DFT results

* (110) Y2CaSe4 surface (space group Imma), 8.7 Å thick film: HSE06 calculated electronic band gap 2.5 eV